Simulation summary

| formula | space group | theory | computed smallest direct gap [eV] | computed band gap with SOC [eV] |
|---|---|---|---|---|
| strontium hexafluorophosphate | P-4m2, tetragonal | HSE06 | 10.23 | 10.21 |